Simulation summary

- aqueous [Mg(SO4)(H2O)5], octahedral, singlet, ligand bound by 1 sulfuryl O; ligand, in any protonation state: sulfate: ωB97M-V/SMD//B3LYP-D4 with no outer waters IAO net charge q(Mg) 1.65 e, SO4 ligand group charge from intrinsic atomic orbital analysis -1.75 e, ⟨q_IAO⟩ of the H₂O ligands 0.02 e, IAO partial charge of the most positively charged hydrogen atom 0.434 e
- (2×2)-O_hcp/Ru(0001) at θ_O = 0.25, Cl atom (in Cl4Si2; bonded to Si, and to Ru of the surface; Cl-Si 2.13 Å, Cl-surface Ru 2.55 Å) of reacted Si2Cl6 (split into Cl4Si2 (on O and Ru) and 2 × Cl (on Ru)), surface concentration Γ = 0.99 nm⁻²: r2SCAN on r2SCAN+rVV10 geometries (remark: other products may be lower) ground-state Bader charge of Cl -0.68 e, QTAIM charge of Cl in the presence of the core hole, including the hole's charge -0.08 e, extra electrons in the adsorbate's Bader volumes with the core hole relative to the ground state (overestimate of charge transfer) 0.59
- amorphous phase of InGaZnO4 (270 K/ps quench), O atom (bonded to 2 In and 2 Zn; 3.48 Å from the defect) at interstitial H (charge -1; as a hydroxyl; nearest metals Zn at 2.5 Å, In at 2.5 Å, In at 2.7 Å, Zn at 2.7 Å and Zn at 2.8 Å): HSE06 on r2SCAN geometries (remark: such values missed their lab check; a learned potential made the glass; the structure isn't a minimum in HSE06; it may ionize in a larger cell; metals trap two of the electrons, and in HSE06 such forms are almost never as stable as charge +1; includes a lasting rearrangement of the glass) ¹⁷O quadrupole coupling constant (C_Q) -2.29 MHz
- elementary step CH3CH* → CH2CH* + H* on the Al-terminated (110) surface of γ-TiAl: rev-vdW-DF2 (remark: this method missed its lab check) activation barrier relative to the adsorbed reactant 1.04 eV